At the r²SCAN level, KLiZnO2 in C2/m, #12 shows a magnetization M of 0.0 μB per atom.
At the r²SCAN level, K2CdGeS4 in C2, #5 shows a magnetization M of 0.0 μB per atom.
At the r²SCAN+rVV10 level, Ti3Mn in Immm, #71 shows a magnetization M of 0.0 μB per atom.
According to r²SCAN+rVV10, AgZn5 in P-62m, #189 has a magnetization M of 0.0 μB per atom.